RPBE at r2SCAN's lattice gives a defect pair of fluorine replacing nitrogen and manganese replacing gallium (F_N–Mn_Ga) in GaN (charge +2, Cs symmetry) a mean separation of the defect's fluorine atom from 3 neighbouring gallium atoms of 2.166 angstrom.